Calculated properties

compound, symmetry, system, method, remark, result
ScGa3C3, P-6m2, -, PBEsol, -, lowest optical phonon at the zone centre (negative if imaginary) 57.28 cm⁻¹
PdIrGeSi, "Pmn2₁, #31", -, PET-OMat-S (machine-learned potential), -, lowest optical phonon at the zone centre (negative if imaginary) 85.36 cm⁻¹
yttrium oxytelluride, "I4/mmm, #139", -, PBEsol, -, lowest optical phonon at the zone centre (negative if imaginary) 72.32 cm⁻¹; mean electronic relative permittivity 7.365; long-wavelength refractive index (mean over directions) 2.714; birefringence (extraordinary less ordinary index) -0.411
MgHg5Se3Te3, P3m1, -, PET-OMat-S (machine-learned potential), -, lowest optical phonon at the zone centre (negative if imaginary) 15.00 cm⁻¹
arsenic(III) selenide, -, "two-dimensional (2D) nanosheet, +1.6% uniaxial strain along a shortest lattice vector", PET-MAD-S 1.6 (machine-learned potential), doubtful: it relaxed to a cell whose proportions differ from the given one's by over 8%, lowest optical phonon at the zone centre (negative if imaginary) 22.90 cm⁻¹
gallium(III) nitride, -, -, PBE, -, lowest optical phonon at the zone centre (negative if imaginary) 136.0 cm⁻¹
ThRh₂Si₂, "I4/mmm, #139", +2.4% biaxial strain in the (100) plane, PET-OMat-S (machine-learned potential), -, lowest optical phonon at the zone centre (negative if imaginary) 100.2 cm⁻¹
Ag₉In₂Sb, "P2/m, #10", -, MACE-MPA-0 (machine-learned potential), -, lowest optical phonon at the zone centre (negative if imaginary) 36.84 cm⁻¹